Formula & System & Functional & Remark & ΔBE (Hf 4f, same atom, with defect minus without) [eV] & Initial-state component of the Hf 4f CLS vs. the same atom in the defect-free cell [eV] & Final-state component of the Hf 4f CLS vs. the same atom in the defect-free cell [eV] \\
\hline
monoclinic HfO2(001) on amorphous SiO2 & Hf atom (bonded to 6 O at 2.00 to 2.25 Å; 2.3 Å from the defect's centre; 4.0 Å into the monoclinic HfO2 from the interface) at an O vacancy (charge +2; 5.9 Å into the monoclinic HfO2 from the interface) in a stack & PBEsol ΔSCF on HSE06 geometries & atoms' shifts narrowly missed their lab check; one small model of the interface; the frozen core made Hf's shifts 21% too large in test molecules & 0.48 & 0.47 & 0.01 \\